Calculated properties

Task: estimate the transition-state theory on HSE06-D3(BJ)//r2SCAN+rVV10 result for the etch step (*Si)(*SiH)2Si• + SF4(g) → (*Si)(*SiH)2SiF + SF3(g) (the dangling bond taking F from SF4) on Si(110) with a single hydrogen atom chemisorbed on each first-layer silicon atom (simulation cell of 1.25 nm²) (remark: this method missed its lab check on barriers; semilocal DFT tends to lower or remove radicals' barriers).
Answer: log10 of the reaction rate per free site in s⁻¹ from the gas phase at 1 Torr and 25 °C -1.6, log10 of the reaction rate per free site in s⁻¹ from the gas phase at 1 Torr and 250 °C -0.1, log10 of the reaction rate per free site in s⁻¹ from the gas phase at 1 Torr and 600 °C 0.9, log10(k/s⁻¹) for barrier crossing from the adsorbed state at 25 °C 5.2, log10(k/s⁻¹) for barrier crossing from the adsorbed state at 250 °C 8.6 and log10(k/s⁻¹) for barrier crossing from the adsorbed state at 600 °C 10.4

Q: What does transition-state theory on HSE06-D3(BJ)//r2SCAN+rVV10 with a ωB97M-V cluster correction give for the etch step (*CH2)Si(CH3)3 + H2O(g) → *CH3 + Si(CH3)3(OH)(g) (H2O breaking the last Si-C back bond) on hydroxylated α-cristobalite SiO2(101) (4.9 OH/nm², single silanols) (simulation cell of 1.63 nm²) (remark: r2SCAN+rVV10 missed its lab check on barriers)?
A: The log10 of the reaction rate per free site in s⁻¹ from the gas phase at 1 Torr and 25 °C is -26.4, the log10 of the reaction rate per free site in s⁻¹ from the gas phase at 1 Torr and 250 °C is -14.7, the log10 of the reaction rate per free site in s⁻¹ from the gas phase at 1 Torr and 600 °C is -8.4, the log10(k/s⁻¹) for barrier crossing from the adsorbed state at 25 °C is -24.9, the log10(k/s⁻¹) for barrier crossing from the adsorbed state at 250 °C is -9.3 and the log10(k/s⁻¹) for barrier crossing from the adsorbed state at 600 °C is -1.0.

Q: What does transition-state theory on rev-vdW-DF2//r2SCAN+rVV10 give for the reaction SiH3CH3(g) → SiH2CH3* + H* (dissociative adsorption) at the two atoms of one dimer (bare Ge and bare Ge) on bare Ge(001)-(2×1) surface, biaxial strain −1.5% (A = 2.48 nm² per surface cell) (remark: r2SCAN+rVV10 missed its lab check on barriers)?
A: The log10 of the reaction rate per free site in s⁻¹ from the gas at 1 Torr and 300 °C is -1.6, the log10 of the reaction rate per free site in s⁻¹ from the gas at 1 Torr and 400 °C is -1.1, the log10 of the reaction rate per free site in s⁻¹ from the gas at 1 Torr and 500 °C is -0.6, the log10(k/s⁻¹) from the adsorbed state at 300 °C is 5.8, the log10(k/s⁻¹) from the adsorbed state at 400 °C is 6.8 and the log10(k/s⁻¹) from the adsorbed state at 500 °C is 7.5.